Simulation summary

## C dangling bond with three Si neighbors and an added F atom near the polar 4H-SiC/SiO2 interface in model 3, d = 0.9 Å into 4H-SiC, interface 2: SiO2/C-face 4H-SiC(000-1)
HSE06 results
remark: one site in one model
net spin moment (charge state 0): 0.00 μB
length of the F atom's shortest bond, to C (charge state 0): 1.427 Å
intrinsic atomic orbital (IAO) charge of the F atom (charge state 0): -0.33 e

## Ni adatom on free-standing monolayer 2H-MoSe2
HSE06 results
remark: such sites, shapes and spins missed their lab check
net spin moment (charge +1): 1 μB
distance from the Ni atom to its nearest neighbour, Se (charge +1): 2.34 Å
height of the Ni atom above the sheet's outer atomic plane (charge +1): 1.26 Å
Bader charge of the Ni atom (charge +1): 0.52 e
net spin moment (charge 0): 0.0 μB
distance from the Ni atom to its nearest neighbour, Se (charge 0): 2.22 Å

## oxygen vacancy near the a-SiO2/a-InGaZnO4 interface (model 2), layer: amorphous InGaZnO4, distance from interface 2: 4.4 Å, bonded atoms: 1 Ga + 1 In + 1 Zn
HSE06 results
remark: one site in one model
net spin moment (charge state +1): 1 μB
shortest distance across the vacancy, Ga-Zn (charge state +1): 3.17 Å
largest Hirshfeld spin of one atom, on Ga (charge state +1): 0.28 μB

## Si dangling bond back-bonded to three Si atoms near the Si2N2O/Si(001) interface, at a depth of 1.0 Å in the Si from interface 2
HSE06 results
remark: one site in one model
net spin moment (charge state 0): 1 μB
length of the Si atom's shortest bond, to Si (charge state 0): 2.355 Å
intrinsic atomic orbital (IAO) charge of the Si atom (charge state 0): -0.03 e
largest Hirshfeld spin of one atom, on Si (charge state 0): 0.55 μB

## H_i near the a-Al2O3/a-InGaZnO4 interface, 4.5 Å from interface 1 in a-InGaZnO4, bonded to 1 O for q = +1 and to 1 Ga for q = -1
HSE06 results
remark: one site in one model; the H stays a proton, with its electrons on the stack's own atoms
net spin moment (charge state 0): 1 μB
length of the H atom's shortest bond, to O (charge state 0): 0.976 Å
intrinsic atomic orbital (IAO) charge of the H atom (charge state 0): 0.32 e
largest Hirshfeld spin of one atom, on Ga (charge state 0): 0.35 μB

## Ge adatom on free-standing monolayer 2H-WS2
HSE06 results
remark: such sites, shapes and spins missed their lab check
net spin moment (charge +2): 0.0 μB
distance from the Ge atom to its nearest neighbour, S (charge +2): 2.44 Å
height of the Ge atom above the sheet's outer atomic plane (charge +2): 1.52 Å
Bader charge of the Ge atom (charge +2): 1.07 e
net spin moment (charge +1): 1 μB
distance from the Ge atom to its nearest neighbour, S (charge +1): 2.48 Å

## Pd substituting for Se in free-standing monolayer 2H-WSe2
HSE06 results
remark: such sites, shapes and spins missed their lab check
net spin moment (charge 0): 0.0 μB
distance from the Pd atom to its nearest neighbour, W (charge 0): 2.66 Å
Bader charge of the Pd atom (charge 0): -0.30 e
net spin moment (charge -1): 1 μB
distance from the Pd atom to its nearest neighbour, W (charge -1): 2.63 Å
Bader charge of the Pd atom (charge -1): -0.34 e

## N vacancy near the interface of a Si3N4 layer on the polar faces of GaN, 1.4 Å deep in GaN from interface 1, the Ga-polar (0001) face of GaN in contact with Si3N4, 4-fold Ga coordinated
HSE06 results
remark: one site in one model
net spin moment (charge state -1): 0.00 μB
shortest distance across the vacancy, Ga-Ga (charge state -1): 2.61 Å

## O vacancy with added H near the amorphous Al2O3/amorphous InGa3Zn2O8 interface, in the amorphous InGa3Zn2O8, 0.8 Å away from interface 2
HSE06 results
remark: one site in one model; the passivant doesn't stay bonded at the defect
net spin moment (charge state +2): 1 μB
length of the H atom's shortest bond, to O (charge state +2): 1.001 Å
intrinsic atomic orbital (IAO) charge of the H atom (charge state +2): 0.36 e
largest Hirshfeld spin of one atom, on Ga (charge state +2): 0.22 μB

## V_O + 2 H near the a-Al2O3/a-InGaZn4O7 interface, in the amorphous InGaZn4O7, 6.4 Å away from interface 1
HSE06 results
remark: one site in one model
net spin moment (charge state 0): 0.00 μB

## single bromine atom on a suspended graphene membrane with one six-membered ring removed and the 6 pore-rim atoms replaced by nitrogen, translocation transition state
rev-vdW-DF2 on r2SCAN+rVV10 geometries results
remark: the spin state depends on the k-mesh
net spin moment: 2 μB

## oxygen vacancy near the interface of silicon (111) with SiO2, d = 2.2 Å from interface 2 into a-SiO2, local coordination 2 × Si
HSE06 results
remark: one site in one model
net spin moment (charge state +1): 1 μB
shortest distance across the vacancy, Si-Si (charge state +1): 4.94 Å
largest Hirshfeld spin of one atom, on Si (charge state +1): 0.64 μB